First-principles data

aqueous-phase Si–N bond cleavage by H2O, assisted by H3PO4, at the SiF2-NH linkage of the ring SiF2NH(SiH2NH) (cluster model of silicon nitride), plus 3 explicit H2O, etchant conc. 1 M, proceeding associatively | PBE0-D3(BJ)/SMD//B3LYP-D4 (remark: this method missed its lab check) | Gibbs energy of the third intermediate relative to the separated reactants (adduct, 25 °C): -35.2 kJ/mol | Gibbs energy of the fourth intermediate relative to the separated reactants (adduct, 25 °C): -29.3 kJ/mol | Gibbs energy of the fifth intermediate relative to the separated reactants (adduct, 25 °C): -21.9 kJ/mol | Gibbs energy of the fifth transition state relative to the separated reactants (Si-O breaks, 25 °C): -13.8 kJ/mol | Gibbs energy of the sixth intermediate relative to the separated reactants (adduct, 25 °C): -62.9 kJ/mol | Gibbs energy of the sixth transition state relative to the separated reactants (Si-N breaks, 25 °C): -57.8 kJ/mol
aqueous-phase scission of the silicon–nitrogen bond in SiF3-N(CH3)2 (a molecular model for SiCN) by the OH⁻ ion, plus 3 explicit H2O, etchant conc. 1 M, proceeding associatively | PBE0-D3(BJ)/SMD//B3LYP-D4 (remark: this method missed its lab check) | Gibbs energy of the third intermediate relative to the separated reactants (adduct, 25 °C): -68.7 kJ/mol | Gibbs energy of the product complex relative to the separated reactants (25 °C): -109.7 kJ/mol
attack of HF(aq) that breaks the Si–N bond of SiF3-NHSiH3 (a cluster representing silicon nitride), plus 4 explicit H2O, etchant conc. 1 M, proceeding associatively | ωB97M-V/C-PCM//B3LYP-D4 (remark: this method missed its lab check) | Gibbs energy of the third intermediate relative to the separated reactants (adduct, 25 °C): -49.9 kJ/mol | Gibbs energy of the fourth transition state relative to the separated reactants (Si-N breaks and H transfer, 25 °C): 2.3 kJ/mol | Gibbs energy of the product complex relative to the separated reactants (25 °C): -58.0 kJ/mol
the aqueous cleavage of the Si-N bond of SiF3-N(CH3)2 (a cluster model of SiCN) by HF2⁻, 3 further explicit waters, etchant at 1 mol/L, associative path | PBE0-D3(BJ)/SMD//B3LYP-D4 (remark: this method missed its lab check) | Gibbs energy of the third intermediate relative to the separated reactants (adduct, 25 °C): -96.6 kJ/mol | Gibbs energy of the fourth transition state relative to the separated reactants (Si-N breaks, 25 °C): -40.4 kJ/mol | Gibbs energy of the product complex relative to the separated reactants (25 °C): -111.8 kJ/mol
aqueous cleavage of the Si-H bond of SiH2(NH2)-H (a cluster model of hydrogen-rich nitride or polysilazane) by F⁻, plus 3 explicit H2O, etchant conc. 1 M, proceeding associatively | ωB97M-V/SMD//B3LYP-D4 (remark: this method missed its lab check) | Gibbs energy of the third intermediate relative to the separated reactants (adduct, 25 °C): 26.9 kJ/mol | Gibbs energy of the fourth transition state relative to the separated reactants (Si-H breaks, 25 °C): 63.8 kJ/mol | Gibbs energy of the fourth intermediate relative to the separated reactants (with the bond broken and a new group on the center, 25 °C): 33.7 kJ/mol | Gibbs energy of the fifth transition state relative to the separated reactants (2 H transfers, 25 °C): 41.7 kJ/mol | Gibbs energy of the product complex relative to the separated reactants (25 °C): -57.3 kJ/mol
the aqueous cleavage of the Si-O bond of SiF3-OGa(OH)2(H2O) (a cluster model of a silicate of Ga) by H3PO4, 3 further explicit waters, etchant at 1 mol/L, associative path | ωB97M-V/SMD//B3LYP-D4 (remark: this method missed its lab check; includes the metal's uptake of water; the metal may hold too few waters; forms with a further bridge, which can be much lower, were left out) | Gibbs energy of the third intermediate relative to the separated reactants (adduct, 25 °C): -21.3 kJ/mol | Gibbs energy of the fourth intermediate relative to the separated reactants (adduct, 25 °C): -18.0 kJ/mol | Gibbs energy of the fifth transition state relative to the separated reactants (Si-O breaks, 25 °C): 15.3 kJ/mol | Gibbs energy of the product complex relative to the separated reactants (25 °C): -13.0 kJ/mol
Ti-O bond scission in Ti(OH)3-OSi(OH)3 (Ti silicate cluster model) by H2O2 in water without O-O bond cleavage, microsolvated by 3 extra waters, 1 mol/L etchant, metal binds the entering ligand first | r2SCAN-D4/SMD//B3LYP-D4 (remark: this method missed its lab check; includes the metal's uptake of water; the metal may hold too few waters; forms with a further bridge, which can be much lower, were left out) | Gibbs energy of the third intermediate relative to the separated reactants (with the bond whole and a new group other than water on the metal, 25 °C): -56.3 kJ/mol | Gibbs energy of the fourth transition state relative to the separated reactants (H transfer, 25 °C): -23.5 kJ/mol | Gibbs energy of the fourth intermediate relative to the separated reactants (with the bond whole and a new group other than water on the metal, 25 °C): -31.4 kJ/mol | Gibbs energy of the fifth transition state relative to the separated reactants (Ti-O breaks, 25 °C): -18.8 kJ/mol | Gibbs energy of the product complex relative to the separated reactants (25 °C): -31.5 kJ/mol
the aqueous cleavage of the Si-O bond of SiF3-OAl(OH)3⁻ (a cluster model of a silicate of Al) by HF, 3 further explicit waters, etchant at 1 mol/L, associative path | PBE0-D3(BJ)/SMD//B3LYP-D4 (remark: this method missed its lab check; includes the metal's uptake of water; the metal may hold too few waters; forms with a further bridge, which can be much lower, were left out) | Gibbs energy of the third intermediate relative to the separated reactants (adduct, 25 °C): -5.1 kJ/mol | Gibbs energy of the fourth intermediate relative to the separated reactants (adduct, 25 °C): 0.8 kJ/mol | Gibbs energy of the fifth transition state relative to the separated reactants (Si-O breaks, 25 °C): 24.8 kJ/mol | Gibbs energy of the product complex relative to the separated reactants (25 °C): 2.4 kJ/mol
water attack facilitated by H2SO4(aq) on the SiN_x model cluster Si(NHSiH3)2(OH)-NHSiH3 with rupture of the Si–N bond, 3 additional explicit water molecules, 1 M preassociated etchant, associative pathway | ωB97M-V/C-PCM//B3LYP-D4 (remark: this method missed its lab check) | Gibbs energy of the third intermediate relative to the separated reactants (adduct, 25 °C): -13.0 kJ/mol
the aqueous cleavage of the Si-N bond of Si(NH2)(OH)2-NH2 (a cluster model of silicon nitride) by two HF, 3 further explicit waters, etchant at 1 mol/L, its parts already together, associative path | DLPNO-CCSD(T)/CBS//B3LYP-D4 plus ωB97M-V/SMD solvation (remark: this method missed its lab check) | Gibbs energy of the third intermediate relative to the separated reactants (adduct, 25 °C): -120.5 kJ/mol | Gibbs energy of the fourth transition state relative to the separated reactants (Si-N breaks, 25 °C): -80.1 kJ/mol | Gibbs energy of the product complex relative to the separated reactants (25 °C): -124.4 kJ/mol
the aqueous cleavage of the Zr-O bond of Zr(OH)F2-OZr(OH)3 (a cluster model of ZrO2) by H3PO4, 3 further explicit waters, etchant at 1 mol/L, a path on which the metal first binds the new group | r2SCAN-D4/SMD//B3LYP-D4 (remark: this method missed its lab check; includes the metal's uptake of water; the metal may hold too few waters; forms with a further bridge, which can be much lower, were left out) | Gibbs energy of the third intermediate relative to the separated reactants (with the bond whole and a new group other than water on the metal, 25 °C): -136.7 kJ/mol | Gibbs energy of the fourth transition state relative to the separated reactants (Zr-O breaks, 25 °C): -91.0 kJ/mol | Gibbs energy of the product complex relative to the separated reactants (25 °C): -109.4 kJ/mol
the aqueous cleavage of the Si-N bond of SiF3-N(SiH3)2 (a cluster model of silicon nitride) by water, 2 further explicit waters, in pure water, associative path | LC-ωPBE-D3(BJ)/SMD//B3LYP-D4 (remark: this method missed its lab check) | Gibbs energy of the third intermediate relative to the separated reactants (adduct, 25 °C): 14.3 kJ/mol | Gibbs energy of the fourth transition state relative to the separated reactants (2 H transfers, 25 °C): 33.9 kJ/mol | Gibbs energy of the fourth intermediate relative to the separated reactants (adduct, 25 °C): 5.2 kJ/mol | Gibbs energy of the fifth transition state relative to the separated reactants (Si-N breaks, 25 °C): 13.3 kJ/mol | Gibbs energy of the product complex relative to the separated reactants (25 °C): -18.1 kJ/mol